First-principles data

## YScPd in Pnma
r2SCAN results
distance between the nearest scandium and palladium atoms: 2.66 Å
distance between the nearest yttrium and palladium atoms: 2.82 Å

## Ni₁₄CuZn in Amm2
r2SCAN results
principal EFG component Vzz at the Cu site: 1.92 ×10²¹ V/m²
electric field gradient asymmetry η at the copper nucleus: 0.42
unsigned quadrupole coupling constant (QCC) of Cu: 10.2 MHz
frequency of the uppermost Cu NQR line: 5.25 MHz
principal EFG component Vzz at the Zn site: 1.10 ×10²¹ V/m²
electric field gradient asymmetry η at the zinc nucleus: 0.32

## NaIrF6 in C2/m
r2SCAN results
distance between the nearest iridium and fluorine atoms: 1.88 Å
distance between the nearest sodium and fluorine atoms: 2.27 Å

## LaCo4P12 in Im-3
r2SCAN results
reflectivity at 450 nm: 51 %
reflectivity at 550 nm: 45 %
reflectivity at 633 nm: 41 %
reflectivity at 650 nm: 39 %